[PBEsol] NbFeNiGa (space group I-4m2): θD from elastic constants = 410.9 K
[PBEsol] Ti2InN MAX phase, point defect Pd_{Ti}, 1 of 16 replaced: near-Fermi-level density of states (DOS, window half-width ≈ 0.4 eV) = 0.486 states/eV per atom
[EAM (force field)] Co2Pd5AuNi6 (space group C2): mean atomic volume = 13 A^3/atom
[HSE06] In4Al3GaN2As6 (space group Cm) (remark: doubtful: it includes the strain energy of another functional's geometry): excess enthalpy over a mechanical mixture of Pmm2 In2Al2NAs3 and Pmm2 In2Ga2NAs3 = 0.508 meV/atom
[PBEsol] ZrCoGe (space group P4/nmm): near-Fermi-level density of states (DOS, window half-width ≈ 0.2 eV) = 0.859 states/eV per atom
[r2SCAN+rVV10] VFe2Pt9 (space group P4/mmm), point defect Va_{V}[0], vs. pure elements, 48 atoms/cell (remark: doubtful: it includes the strain energy of another functional's geometry): energy of formation = 2.6 eV
[HSE06] CoIn6 (space group P4/mmm): near-Fermi-level density of states (DOS, window half-width ≈ 0.4 eV) = 0.499 states/eV per atom
[r²SCAN] Ti3Ru4Al (space group I4/mmm), (100) surface plane, 6.4 Å slab: surface energy = 2.8 J/m^2
[r²SCAN] SrLaRh2N2 (space group P-4m2), point defect P_{N}, 1 of 8 replaced: substitutional energy = 1.0 eV
[LDA] InAl3BAs5 (space group R3m), (11-20) surface plane, 5.9 Å slab (remark: doubtful: it includes the strain energy of another functional's geometry): surface energy = 0.6 J/m^2
[r²SCAN] GeSiO4 (space group P2_1/c): mean atomic volume = 9 A^3/atom
[BLYP] brookite TiO2 (space group Pbca), (010) surface plane, 9.2 Å slab: calculated Eg^dir = 2.566 eV; vs measured: bulk TiO2 (brookite, Pbca): band gap = 3.2 eV (direct)
[MACE-MPA-0 (machine-learned potential)] Pt2SSe (space group P-4m2), point defect Cl_{S}, 1 of 8 replaced: substitutional energy = 1.1 eV
[r2SCAN-L] Sc2TiRh3 (space group P4/mmm) (remark: doubtful: it includes the strain energy of another functional's geometry): formation energy = -0.9 eV atom⁻¹
[HSE06] Ga4Al4AsSb7 (space group Cm), point defect Ge_{Al} (site 4 of 4), 1 of 12 replaced (remark: doubtful: it includes the strain energy of another functional's geometry): substitutional energy = 1.7 eV
[r2SCAN-L] LaRhPdSi2 (space group I-4m2) (remark: doubtful: it includes the strain energy of another functional's geometry): formation energy = -0.9 eV atom⁻¹
[MVS] TaNbV10 (space group C2/m): near-Fermi-level density of states (DOS, window half-width ≈ 0.4 eV) = 1.472 states/eV per atom
[vdW-DF-C09] PdAu4In (space group C2/m), point defect V_{Au}[0] (next to 7 Au, 3 In and 2 Pd), vs. pure elements, 36 atoms/cell (remark: doubtful: it includes the strain energy of another functional's geometry): energy of formation = 1.1 eV
[r²SCAN] In4Ga3Te6Se (space group P-1), point defect Te_{Ga}[0] (site 1 of 2), vs. pure elements, 28 atoms/cell: energy of formation = 0.9 eV
[PBEsol] FeNi2 (space group Cmcm): mean atomic volume = 11 A^3/atom
[LDA] Sn3Se2S4 (space group P-1), isolated sheet, 2-layer-thick film: E_vac − E_VBM = 6.6 eV
[r2SCAN+D3(BJ)-ATM+SOC] ZrTe2 (space group R-3m), isolated sheet, 4-layer-thick film (remark: doubtful): WF = 4.9 eV
[vdW-DF3-opt2] In2AlPSb2 (space group I-4m2), (100) surface plane, 8.8 Å slab: calculated Eg^dir = 0.716 eV
[r2SCAN+D3(BJ)] HfTaTeSSe2 (space group C2/m): formation energy = -1.1 eV atom⁻¹